| Compound | Space group | System | Method | Remark | Result |
|---|---|---|---|---|---|
| Zr4NbTe4 | I4/m | (110) surface | RPBE | - | H adsorption energy (RPBE) -0.06 eV |
| trigonal C11H9O10 | P-3, #147 | gap: G0W0, wavelength: 589, thickness: 500 | r²SCAN with independent particles and G0W0's gap, at 589 nm | - | index of refraction at λ = 589 nm (if hν is below the direct bandgap) 1.45; Δn at 589 nm (for hν < direct Eg) 0.051 |
| tetragonal TaRhO4 | I41md, #109 | - | DFT (r2SCAN) | - | net spin moment 0.00 μ_B/atom |
| AcThSi4 | P6/mmm | - | r²SCAN+rVV10 | - | D_calc 7.26 g/cm^3; cohesive energy per atom 5.52 eV per atom; DOS at EF 0.555 per eV per atom |
| B2 PtTi | Pm-3m, #221 | - | r²SCAN+rVV10 | - | D_calc 12.90 g/cm^3; cohesive energy per atom 6.34 eV per atom; DOS at EF 1.22 per eV per atom |
| C-doped GaAs–40% GaP (doping level 10^17.15 cm⁻³) after growth at 600 °C and anion share 0.7 | - | - | Our DFT code (r²SCAN) | - | common logarithm of the number of holes per cubic centimeter 17.12; log10 of the compensating charge concentration in cm⁻³ 13.87; supersaturation Δμ 1.34 eV |
| hexagonal Sc2O2S | P63/mmc, #194 | (10-10) facet | DFT (r2SCAN) | - | E_vac − E_VBM (slab's XC functional) 6.04 eV; electron affinity (EA) from the exchange-correlation functional used for the slab 3.68 eV |
| Th3Cu4Sn4 | Immm | (011) surface | DFT (r2SCAN) | - | non-dissociative CH4 adsorption energy with the r2SCAN functional -0.26 eV |
| orthorhombic Cr2AsP | Pmma, #51 | - | DFT (r2SCAN) | - | formation energy -0.46 eV per atom |
| rhombohedral ScTlS2 | R-3m, #166 | - | r²SCAN+rVV10 | - | volume 22.9 Å^3/atom |
| C face of 3C-SiC(111) with 2/3 ML of H and 1/3 ML of Cl | - | - | DFT (PBEsol) | - | energy of grafting 0.283 eV per site |
| cubic WK3P3 | P213, #198 | - | r²SCAN+rVV10 | - | formation energy -0.13 eV per atom |
| RbAs4O6I | P6/mmm | - | G0W0@r²SCAN | - | calculated QP gap at the G0W0 level 4.57 eV |
| hexagonal TlAs4O6Br | P6/mmm, #191 | (0001) facet | band alignment in G0W0 (on r²SCAN's bands) | - | ionisation potential of the most stable crystal face from one-shot GW 7.63 eV; electron affinity χ at the G_0W_0 level 2.37 eV |
| GaAs strained by −0.5% and capped with Ga3InAs4, cation layer first | - | - | VASP (LAK) | positive if it keeps its carrier in the second material | conduction-band discontinuity ΔEC -0.260 eV |
| rhombohedral Pd6Lu6Sm3H | R3, #146 | NM calculation | DFT (r2SCAN) | - | volume 22.1 Å^3/atom |
| trigonal GaV3B5 | P-3m1, #164 | - | DFT (r2SCAN) | - | volume 9.1 Å^3/atom |
| K2YInO4 | P2/m | - | DFT (r2SCAN) | - | net spin moment 0.00 μ_B/atom |
| monoclinic SnMgI4 | C2/m, #12 | - | hybrid DFT (HSE06) | - | calculated bandgap energy 2.68 eV |
| monoclinic ZrTeO4 | P21/c, #14 | (100) facet | r²SCAN+rVV10 | - | E_surf 0.23 J/m² |
| trigonal Tl2Zr2N | P-3m1, #164 | - | r²SCAN+rVV10 | - | formation energy -0.79 eV per atom |
| orthorhombic CdNi4B4 | Immm, #71 | - | DFT (r2SCAN) | - | volume 9.3 Å^3/atom |
| SnS, doped with 10^18.82 cm⁻³ Li, grown at 350 °C with anion share 1 | - | - | HSE (33% exact exchange) defect energies in mass action | in holes, at the solubility limit | doping limit in cm⁻³ (log10) 19.50 |
| SV⁰ in 3C-SiC at (−1, −1, +1)% strain | - | - | VASP (PBE) | - | fine-structure parameter D 1727 MHz; E 3.29 MHz |
| three-coordinate oxygen vacancy neighboring niobium and magnesium in HfO2 at a relative chemical potential Δμ(O) of −2 eV | - | - | Our DFT code (r²SCAN, Freysoldt) | - | thermal trap depth of the first electron 1.81 eV; correlation energy (U) 0.527 eV; Eb 1.66 eV |
| TiOBr2 | C2 | - | DD-r²SCANH with spin-orbit coupling | - | calculated bandgap energy 2.89 eV |
| NbOCl2F | P-1 | - | r²SCAN+rVV10 | - | volume 21.4 Å^3/atom |
| tetragonal ReMo3Ba2P4 | P42/mcm, #132 | (001) facet | DFT (PBE) | - | E_surf 0.60 J/m² |
| CrB-type CoTh | - | - | r²SCAN+rVV10 | - | net spin moment 0.00 μ_B/atom |
| Si: silicon with 2 O added, structure 166557 | - | - | Our DFT code (PBEsol) | - | relative energy (starting structure = 0) -0.30 eV |
| Pd/Ru(0001), 250 °C, 100 Pa | - | - | RPBE | counted from water less hydrogen | energy of adsorbed oxygen 1.86 eV |
| cubic CuNiY2 | Fm-3m, #225 | - | DFT (r2SCAN) | - | calculated bandgap energy 0.00 eV |